According to HSE03, Cd3Mg2S3Se2 (space group R3m) ((0001)-plane biaxial strain: -3%) has a calculated band gap Eg of 1.6 eV.

At the PBEsol+DMFT level, VW3CN (space group Imm2) ((010)-plane biaxial strain: +1.5%) shows a calculated band gap Eg of 0.0 eV.